MACE-MPA-0 (machine-learned potential) gives trigonal Li2Ba2Mg2O5 (No. 164) an elastic stiffness c44 of 63.92 GPa. PET-MAD-S 1.6 (machine-learned potential) gives Cu2NF (P-4m2) an elastic stiffness c44 of 3.33 GPa. SevenNet-l3i5 (machine-learned potential) predicts that trigonal Cu3In2AlO6 (No. 164) has an elastic stiffness c44 of 25.42 GPa, a Poisson's ratio (Voigt–Reuss–Hill average) of 0.368, a polycrystalline longitudinal sound velocity of 5.809 km/s, a v_t (polycrystal) of 2.654 km/s and a θ_D from elastic constants of 380.5 K. PET-MAD-S 1.6 (machine-learned potential) predicts that trigonal Ca2AsCl (No. 156) has an elastic stiffness c44 of 2.98 GPa.